Calculated properties

r2SCAN+rVV10 gives SiH4 adsorbed on bare Cu(100) (coverage 0.99 per nm², intact) (remark: at best metastable, as a reacted form is lower in r2SCAN+rVV10) a shortest bond length between an Si atom of the adsorbate and an Cu atom of the surface of 2.35 Å, a shortest bond length between an H atom of the adsorbate and an Cu atom of the surface of 1.61 Å and a maximum change in Si–H bond length upon adsorption of 0.200 Å.